Computed values

Within LDA, trigonal Ta6CN2 in P312 (+2.4% [0001] uniaxial strain) is found to have a mean atomic volume of 13 Å³ per atom.